Calculated properties

The (Lu_Hf + Ta_Hf) complex in monoclinic HfO2 (charge -1, spin 1/2, about C1 symmetry, nucleus: Hf with 7 O at 2.06 to 2.25 Å, 3.43 Å from the atom with the most spin) was studied in DD-PBE0 on HSE06 geometries, where its Voronoi atomic spin population ρ equals 0.009 electrons. Within r2SCAN ΔSCF on r2SCAN+rVV10 geometries, an Al atom (bonded to 3 C, and to O of the surface) of intact adsorbed AlEt3 on bare MgO(100) (coverage 0.71 per nm²) (remark: not checked against measurements) is found to have an Al 2p3/2 binding energy shift with respect to Al bound to 3 C in gas-phase triethylaluminum of -2.30 eV, an initial-state part of the Al 2p3/2 shift (relative to Al bonded to 3 C in gaseous AlEt3) of -1.18 eV and a final-state (screening) part of the Al 2p3/2 shift (relative to Al bonded to 3 C in gaseous AlEt3) of -1.12 eV. the reaction Sc(Me-amd)Cp2* → Sc(CH3NC(CH3)NCH2)Cp2* + H* on Al/Sc-terminated Al3Sc(111) precovered with 2.0 Me-amd per nm² (2.03 nm² cell, Me-amd: N,N'-dimethylacetamidinate) was studied in RPBE//rev-vdW-DF2, where its ETS − E(gas-phase reactant) equals 1.85 eV. gaseous Nb(OH)2 (name: dihydroxoniobium) was studied in binary-encounter-Bethe (BEB) theory on G0W0 levels//ωB97X-D3(BJ) (remark: not checked against measurements), where its total electron ionization cross section at 50 eV equals 9.99 Å², its total electron ionization cross section at 70 eV equals 10.5 Å², its total electron ionization cross section at 100 eV equals 10.2 Å², its total electron ionization cross section at 200 eV equals 8.26 Å², its total electron ionization cross section at 500 eV equals 4.96 Å² and its total electron ionization cross section at 1000 eV equals 3.03 Å². The Au_Si defect in 3C-SiC (3C polytype, charge -2, spin 1/2, about Cs symmetry, nucleus: Si with 4 C at 1.84 to 1.91 Å, 1.84 Å from the atom with the most spin, mean of 2 alike) was studied in DD-PBE0 on HSE06 geometries, where its Voronoi atomic spin population ρ equals 0.013 electrons. I at a vacancy trap site in cubic Al (No. 225) (iodine with 12 Al in its first coordination shell) was studied in RPBE on rescaled r2SCAN geometries (remark: not checked against measurements; the small cell strains the interstitial, raising its energy), where its Eb of interstitial I to the vacancy (no ZPE, Eb > 0 for attraction) equals 3.31 eV and its zero-point-corrected vacancy binding energy E_bind of interstitial I (ZPE from r2SCAN, positive when binding is favorable) equals 3.31 eV. the gas-phase dissociation W(O)Et4 → WEt4 + O was studied in B2GP-PLYP-D3(BJ)//ωB97X-D3(BJ) (remark: not checked against measurements), where its bond strength (BDE, 0 K) equals 6.73 eV. the gas-phase dissociative ionization e⁻ + CrO2Et2 → CrO2Et⁺ + C2H5 + 2 e⁻ was studied in CCSD(T)//ωB97X-D3(BJ) (remark: not checked against measurements; some of this molecule's thresholds have a large triples correction), where its thermochemical threshold at 0 K equals 10.89 eV. Within r2SCAN+rVV10, La,V-codoped polar orthorhombic ZrO2 (Pca2₁) with 9.38% La and 9.38% V on the cation sites (zero stress, single Zr26La3V3O64 SQS, homogeneous polarization switching via Pbcm, O ions crossing the cation planes) (remark: the polar phase is strongly distorted) is found to have a transition-state cell volume normalized per cation site of 33.85 Å^3 and a theoretical Eg (at the transition state) of 2.09 eV. Within PBEsol ΔSCF on r2SCAN+rVV10 geometries, an N atom (bonded to 3 H, and to Si of the surface) of intact adsorbed NH3 on pristine β-Si3N4(10-10) (adsorption density 0.76 nm⁻²) (remark: not checked against measurements) is found to have an EB(N 1s) − EB(N 1s of N bonded to 3 H in gas-phase NH3) of 3.38 eV. An O atom (bonded to 4 Hf at 2.04 to 2.56 Å; 3.2 Å from the defect's centre; 4.5 Å into the amorphous HfO2 from the electrode's outer plane) at F on O's site (1.8 Å into the amorphous HfO2 from the electrode's outer plane) in a stack of Ti3AlC(001)/amorphous HfO2/Ti3AlC(001) was studied in PBEsol ΔSCF on r2SCAN geometries (remark: atoms' shifts narrowly missed their lab check; one small model of the interface; the stack's own moments are left out; the shift's zero is unsure by a few tenths of an eV), where its O 1s core-level shift relative to the mean binding energy 3 to 5.5 Å from the metal in defect-free amorphous HfO2 equals -0.20 eV, its initial-state contribution to the O 1s core-level shift relative to the average line 3 to 5.5 Å from the metal in defect-free amorphous HfO2 equals -0.24 eV and its final-state relaxation contribution to the O 1s BE shift relative to the average for atoms 3 to 5.5 Å from the metal in pristine amorphous HfO2 equals 0.04 eV. Within PBE0-D3(BJ)/SMD//B3LYP-D4 with 12 explicit outer waters, the aqueous equilibrium [As(H3SiO4)(OH)2] ⇌ [As(H2SiO4)(OH)2]⁻ + H⁺ (ligand, in any protonation state: silicate) (remark: the same calculation in ωB97M-V/SMD missed its lab check; the method's mean absolute error on like measurements is 2.2 log units) is found to have an acidity constant pK_a at 25 °C of 8.1. The Ni_Al defect in alpha-Al2O3 (No. 167) (charge -1, spin 1, about C3 symmetry, nucleus: Al with 6 O at 1.89 to 1.94 Å, 2.62 Å from the atom with the most spin) was studied in DD-PBE0 on HSE06 geometries (remark: the isotropic part lacks core polarization), where its isotropic ²⁷Al HFCC equals -1.39 MHz and its ²⁷Al dipolar hyperfine coupling b (A∥ = a_iso + 2b) equals 1.00 MHz. a Si dangling bond (backed by three O) with Sb in place of the Si near the interface of SiO2 on Si(110) (4.3 Å into the amorphous SiO2 from interface 2) was studied in r²SCAN (remark: one site in one model; not checked against measurements), where its passivation reaction energy (negative if exothermic) exchanging atoms with rhombohedral Sb and Si (Fermi level at mid-gap of Si) equals 1.79 eV. Nb on Ga's site in GaAl3P4 (P-43m) (an ordered alloy) was studied in r²SCAN (remark: the spin is unsure), where its unpaired electron count at charge +2 equals 0.0, its unpaired electron count at charge +1 equals 1, its unpaired electron count at charge 0 equals 2, its μ_Nb in the PAW sphere at defect charge state q = +1 equals 0.71 μ_B and its μ_Nb in the PAW sphere at defect charge state q = 0 equals 1.32 μ_B. The Ag_Zn defect in rhombohedral ZnInGaO4 (zinc indium gallium oxide) (No. 160) (modeled as ordered, 1 x 10^20 defects per cm^3 of charge +1, ignoring phonon scattering by free carriers, mean over all directions) was studied in PBEsol (partly with r2SCAN force constants) + T-matrix and Boltzmann transport (remark: the same calculation in r2SCAN missed its lab check on dopants that give free carriers; the defect's scattering is probably a little low; the real, disordered material conducts heat much less well), where its lattice contribution to the thermal conductivity at 200 K equals 28.0 W/m·K, its lattice contribution to the thermal conductivity at 400 K equals 13.0 W/m·K and its lattice contribution to the thermal conductivity at 600 K equals 8.64 W/m·K.